Calculated properties

## SnP3 (space group R-3m), r2SCAN structure
r²SCAN + spin-orbit coupling results
(ρ₀λ)_a, constant mean free path: 33.9 ×10⁻¹⁶ Ω m²
ρ₀λ product along c (constant mean free path approximation): 19.7 ×10⁻¹⁶ Ω m²
ρ_0λ from the directionally averaged conductivity in the constant-mean-free-path approximation: 27.3 ×10⁻¹⁶ Ω m²

## hexagonal CdS (space group P6₃mc, hexagonal), Be_Cd at the (0001) I2 stacking fault, defect charge of 0
PBEsol on r²SCAN geometries results
remark: not checked against measurements
E_seg at the site nearest the fault plane, negative for binding: -0.007 eV
minimum segregation energy among sites near the fault, negative if attractive: -0.017 eV